Calculated properties

Task: estimate the BEEF-vdW on rescaled rev-vdW-DF2 geometries result for out-diffusion of hydrogen at the (100) face of molybdenum (1.3 H atoms/nm², from its most stable site 2.15 to 4.3 Å deep to that up to 2.15 Å deep) (remark: the same calculation in rev-vdW-DF2 missed its lab check).
Answer: overall barrier (without zero-point energy) 0.36 eV